crystal, space group, functional, magnetic moment per atom [μB/atom]
ReIr3, P6_3/mmc, r2SCAN, 0.00